- amorphous SiO2 with 4.1 OH/nm², bis(ethylcyclopentadienyl)ruthenium adsorbed on a full inhibitor layer of hexamethyldisilazane (bound by SiMe3(NHSiMe3) + H* → SiC3H9* + SiC3H11N; 2.8 per nm²), less one molecule per cell,, 1.45 nm² cell: optB88-vdW//r²SCAN+rVV10 (remark: not checked against measurements; one patch of a glass that a learned potential made; the slab has a lower form) molecular adsorption energy (negative if bound) -1.00 eV
- amorphous Si3N4 film surface with NH2 and NH site densities of 4.3 and 4.3 nm⁻², respectively, tricarbonyl(trimethylenemethane)ruthenium adsorbed on a full inhibitor layer of benzoic acid (bound by PhCOOH + NH2* → C7H5O2* + NH3; 4.3 per nm²), 1.16 nm² cell: rev-vdW-DF2//r²SCAN+rVV10 (remark: not checked against measurements; one patch of a glass that a learned potential made; the slab has a lower form) molecular adsorption energy (negative if bound) -0.45 eV